{"formula": "Hg2CdTe3 (mercury cadmium telluride)", "sg": "Imm2", "xc": "the study of doping limits (r2SCAN+rVV10, against HSE06's band edges)", "E_pin(p-type) − E_VBM [eV]": -0.31, "n-type pinning energy below the CBM [eV]": -0.42}
{"formula": "AgHgSe", "sg": "C2/m", "case": "(110) surface", "xc": "r²SCAN", "E_surf [J/m²]": 0.22}
{"formula": "Hf3Zr2Ni2 intermetallic", "sg": "C2/c", "xc": "r²SCAN", "volume [Å3/atom]": 19.5}
{"formula": "La4Mg3In", "sg": "R-3m", "xc": "r2SCAN+rVV10", "remark": "76% if the elements aren't told apart", "area fraction of the dominant facet family in the Wulff shape [%]": 38}
{"formula": "PrTeI", "sg": "Pmmn", "xc": "HSE06+D3", "remark": "4f levels left out", "calculated smallest direct gap [eV]": 2.07, "calculated band gap including spin-orbit coupling [eV]": 1.80}
{"formula": "Ga(IO3)3", "sg": "P63", "xc": "r2SCAN+rVV10", "heat of formation [eV atom⁻¹]": -0.71}
{"formula": "MgB4 (magnesium boride)", "sg": "Pnma", "case": "(210) surface", "xc": "r2SCAN+rVV10", "E_surf [J/m²]": 2.02}
{"formula": "Mg4Te3S", "sg": "P-43m", "xc": "HSE", "valence-band Nv*K* at the HSE06 level": 1.9, "smallest principal hole effective mass (HSE06) [m₀]": 1.03, "largest principal hole effective mass (HSE06) [m₀]": 1.03, "minimum vertical separation between the two highest valence bands near the VBM (HSE06) [eV]": 0.00, "assured Nv*K* for holes (HSE06)": 1.9, "assured hole DOS mass mdh calculated with the HSE06 hybrid functional [m₀]": 1.56}
{"formula": "FeIr3 intermetallic", "sg": "Pm-3m", "case": "transition: Néel", "xc": "r²SCAN", "energy of the disordered local moment (DLM) state above the ordered state [meV per spin]": 61, "fraction of the local moment magnitude retained in the spin-disordered state [%]": 100, "change in pressure from ordered to disordered local moments [GPa]": 0.4}
{"formula": "BaW2O6 (barium tungsten oxide)", "sg": "C2/m", "case": "temperature: 300", "xc": "r2SCAN+U", "four-phonon contribution to the total scattering rate of heat-carrying phonons at room temperature (BTE, r2SCAN+U) [%]": 7.7, "mean free path at which the normalized cumulative κph reaches 0.5 at room temperature in r²SCAN+U BTE calculations [nm]": 12.7}
{"formula": "Ba4VN4 (barium vanadium nitride)", "sg": "P-1", "xc": "DD-r2SCANH with spin-orbit coupling", "energy by which the lowest direct gap exceeds the band gap with the DD-r2SCANH functional [eV]": 0.11}
{"formula": "ZrCoGe3 (zirconium cobalt germanide)", "sg": "Pbcm", "xc": "r²SCAN", "D_calc [g/cc]": 7.53, "energy relative to competing phases [meV atom⁻¹]": 24, "cohesive energy [eV atom⁻¹]": 4.81, "DOS at the Fermi level [per eV per atom]": 0.43}